DFT results

| formula | system | method | remark | result |
|---|---|---|---|---|
| OH on an amorphous SiO$_{2}$ surface with an Si-CH$_{3}$ density of 4.1 nm⁻² | non-dissociative adsorption, θ = 0.69 nm⁻² | r2SCAN+rVV10 | one small patch, and a learned potential made the glass; at best metastable, as a reacted form is lower in r2SCAN+rVV10; a bond of the surface opens | net Bader charge of the adsorbate -0.85 e; E$_{vac}$(after adsorption) − E$_{vac}$(before adsorption) 0.18 eV; absolute Hirshfeld spin moment of the adsorbate 0.00 Bohr magnetons |
| NH3 adsorbed on Ru(0001) precovered with 7.9 O per nm² | 1.02 nm² cell | rev-vdW-DF2 | - | net Bader charge of the adsorbate 0.20 e; change in work function due to adsorption -0.83 eV; wavenumber of the stiffest harmonic adsorbate mode 3407 cm⁻¹ |